formula	symmetry	case	method	magnetic moment per atom [μ_B/atom]
PbMnI4	R-3m	+1% biaxial strain in the (0001) plane, other dimensions held	DFT-LDA	0.83
Na2CoC2O6	P-1	-	r²SCAN	0.00
GdYSb2	R-3m	-	r²SCAN	1.75
Co2Au	P6_3/mmc	at 6 GPa	WC	1.16
KLaRu2O6	I-42m	+1.5% biaxial strain in the (001) plane, other dimensions held	r²SCAN	0.40
GdAu3Al7	R-3c	-	PBEsol+U	0.64
Y2Co2O3S3	P-4m2	-	GGA-PBEsol	0.13
La2RuGaO6	P4/mmm	-	r²SCAN	0.10
InCoAu2Sn2	Immm	-	GGA-PBEsol	0.16
Fe3NiB2	Cmcm	+2% biaxial strain in the (001) plane, other dimensions held	GGA-PBEsol	0.96
Gd2O2Te	I4/mmm	-	r²SCAN	2.80
FeCo3PdNi3	P-4m2	+1.2% uniaxial strain along [001]	DFT-LDA	1.20